First-principles data

Calculations on the reaction O-Si(OEt)3* + H2O2 → O-Si(OEt)2(OOH)* + EtOH (co-reactant's ligand exchange; following O-H* + Si(OEt)4 → O-Si(OEt)3* + EtOH; the grafted Si is bonded to one O of the surface) on (101) face of α-cristobalite (SiO₂) bearing 4.9 single silanols (≡Si–OH) per square nanometre (1.63 nm² supercell) with transition-state theory on rev-vdW-DF2//r2SCAN+rVV10 (remark: r2SCAN+rVV10 missed its lab check on barriers; a lower path may exist) yield a log10 of the first-order rate constant in s⁻¹ for barrier crossing from the adsorbed state at 300 °C of 2.8 and a log10 of the first-order rate constant in s⁻¹ for barrier crossing from the adsorbed state at 400 °C of 4.2.